First-principles data

At the r²SCAN-D4//ωB97X-D3(BJ) level, the gas-phase dissociation W(vtms)(CO)4 → W(CO)4 + SiMe3(vinyl) (vtms: vinyltrimethylsilane) (remark: not checked against measurements) shows a BDE at 0 K of 2.05 eV.
According to B2GP-PLYP-D3(BJ)//ωB97X-D3(BJ), the gas-phase dissociation Mg(NH2)(NHtBu) → Mg(NHtBu) + NH2 (remark: not checked against measurements) has a BDE at 0 K of 3.56 eV.
At the B2GP-PLYP-D3(BJ)//ωB97X-D3(BJ) level, the gas-phase dissociation Mo(CO)5(NMe3) → Mo(CO)5 + NMe3 (remark: not checked against measurements) shows a BDE at 0 K of 1.52 eV.
According to B2GP-PLYP-D3(BJ)//ωB97X-D3(BJ), CoCl2(thf) → CoCl(thf) + Cl in the gas phase (thf: tetrahydrofuran) (remark: not checked against measurements; spin-contaminated) has a BDE at 0 K of 3.68 eV.
At the ωB97M-V//ωB97X-D3(BJ) level, the gas-phase dissociation Ti(SiMe3)(OMe)3 → Ti(OMe)3 + SiMe3 (remark: not checked against measurements) shows a BDE at 0 K of 1.99 eV.
According to ωB97M-V//ωB97X-D3(BJ), the gas-phase dissociation Sc(NH2)(NEtMe)2 → Sc(NEtMe)2 + NH2 (remark: not checked against measurements) has a BDE at 0 K of 4.38 eV.
According to CCSD(T)//ωB97X-D3(BJ), the gas-phase dissociation B(CH2tBu)Cl2 → BCl2 + CH2tBu (remark: not checked against measurements) has a BDE at 0 K of 4.40 eV.
According to CCSD(T)//ωB97X-D3(BJ), SiH(NiPr2) → Si(NiPr2) + H (gas phase) (remark: not checked against measurements) has a BDE at 0 K of 3.22 eV.
According to PBE0-D3(BJ)//ωB97X-D3(BJ), the gas-phase dissociation Sb(OH)(OiPr)2 → Sb(OiPr)2 + OH (remark: not checked against measurements) has a BDE at 0 K of 3.71 eV.
At the B2GP-PLYP-D3(BJ)//ωB97X-D3(BJ) level, the gas-phase dissociation GaMe2(hmds) → GaMe(hmds) + CH3 (hmds: bis(trimethylsilyl)amido) (remark: not checked against measurements) shows a BDE at 0 K of 3.18 eV.
At the B2GP-PLYP-D3(BJ)//ωB97X-D3(BJ) level, the gas-phase dissociation SbCl2(NEt2) → SbCl(NEt2) + Cl (remark: not checked against measurements) shows a BDE at 0 K of 3.46 eV.
At the B2GP-PLYP-D3(BJ)//ωB97X-D3(BJ) level, the gas-phase dissociation MnCp(CO)(NCMe) → MnCp(NCMe) + CO (NCMe: acetonitrile) (remark: not checked against measurements; a ground state's spin is unsure; spin-contaminated) shows a BDE at 0 K of 0.22 eV.
According to PBE0-D3(BJ)//ωB97X-D3(BJ), the gas-phase dissociation NbCl5(NHMe2) → NbCl4(NHMe2) + Cl (remark: not checked against measurements) has a BDE at 0 K of 2.88 eV.
According to CCSD(T)//ωB97X-D3(BJ), ZrCl4(C2H4) → ZrCl3(C2H4) + Cl (gas phase) (remark: not checked against measurements) has a BDE at 0 K of 4.07 eV.
At the PBE0-D3(BJ)//ωB97X-D3(BJ) level, the gas-phase dissociation SeMe(NiPr2) → Se(NiPr2) + CH3 (remark: not checked against measurements) shows a BDE at 0 K of 2.07 eV.
At the B2GP-PLYP-D3(BJ)//ωB97X-D3(BJ) level, the gas-phase dissociation MnCp(CO)(OH2) → Mn(CO)(OH2) + Cp (remark: not checked against measurements; a ground state's spin is unsure; spin-contaminated) shows a BDE at 0 K of 3.56 eV.